Formula & Symmetry & System & Functional & Remark & Result \\
\hline
RbTlCu₂I₄ & I222, No. 23 & - & SevenNet-0 (machine-learned potential) & - & highest zone-centre vibration of the computed cell 246.2 cm⁻¹ \\
MgVO₂ & C2/m, No. 12 & -1% [100] uniaxial strain & MACE-MPA-0+D3(BJ) (machine-learned potential) & - & highest zone-centre vibration of the computed cell 482.1 cm⁻¹; energy relative to the unstrained cell 0.656 meV/atom; uniaxial stress, positive in tension -2.018 GPa \\
Ac₂Lu₂Te₅S & Cm, No. 8 & - & DFT (PBEsol) & - & highest zone-centre vibration of the computed cell 214.2 cm⁻¹; energy of mixing from AcLuS3 and AcLuTe3 in the Cmcm structure 48.52 meV/atom \\
MgCl2 & I-42d & - & DFT (PBEsol) & - & highest zone-centre vibration of the computed cell 373.4 cm⁻¹ \\
K₂CuAs & Cmcm, No. 63 & - & DFT (r2SCAN) & - & highest zone-centre vibration of the computed cell 278.7 cm⁻¹ \\
Ca₂C₃ & Pnnm, No. 58 & - & PET-OMat-S (machine-learned potential) & - & highest zone-centre vibration of the computed cell 1675 cm⁻¹ \\
FeIr₃ & P6₃/mmc, No. 194 & - & PET-OMat-S (machine-learned potential) & not the ground state & highest zone-centre vibration of the computed cell 214.3 cm⁻¹ \\
FrCsTiCl₆ & F4̄3m, No. 216 & - & DFT (r2SCAN) & - & highest zone-centre vibration of the computed cell 322.8 cm⁻¹; energy of mixing from Fr2TiCl6 and Cs2TiCl6 in the Fm-3m structure 0.744 meV/atom \\
BaSiClF5 & I4mm & - & PET-MAD-S 1.6+D3(BJ) (machine-learned potential) & - & highest zone-centre vibration of the computed cell 749.9 cm⁻¹ \\
β-HfNBr & R3̄m, No. 166 & - & MACE-MPA-0+D3(BJ) (machine-learned potential) & - & highest zone-centre vibration of the computed cell 667.8 cm⁻¹ \\
CsTaOBr3Cl & P1 & - & DFT (r2SCAN) & - & highest zone-centre vibration of the computed cell 628.2 cm⁻¹; energy of mixing from CsTaOCl4 and CsTaOBr4 in the C2 structure -3.179 meV/atom \\
BaTiS₃ & R3̄c, No. 167 & - & DFT (r2SCAN) & - & highest zone-centre vibration of the computed cell 420.9 cm⁻¹ \\
In₄GaAlP₂As₄ & P1, No. 1 & - & hybrid DFT (HSE06) & - & highest zone-centre vibration of the computed cell 378.4 cm⁻¹; energy of mixing from Ga5AlP2As4 and In5AlP2As4 in the R3 structure 8.141 meV/atom \\
Na₃Ag₃SbAs & R3m, No. 160 & - & hybrid DFT (HSE06) & - & highest zone-centre vibration of the computed cell 237.5 cm⁻¹; energy of mixing from Na3Ag3Sb2 and Na3Ag3As2 in the R-3m structure 3.070 meV/atom \\
ordered Sn₀.₄Si₀.₄Ge₀.₂ & Cm, No. 8 & - & DFT (r2SCAN) & - & highest zone-centre vibration of the computed cell 444.7 cm⁻¹; energy of mixing from Sn2Si3 and Sn2Ge3 in the C2/m structure 4.162 meV/atom \\
RbFeIrAs2 & I-4m2 & - & DFT (r2SCAN) & - & highest zone-centre vibration of the computed cell 275.0 cm⁻¹; largest spin moment on one atom 1.985 μB; energy of mixing from RbIr2As2 and RbFe2As2 in the I4/mmm structure 12.52 meV/atom \\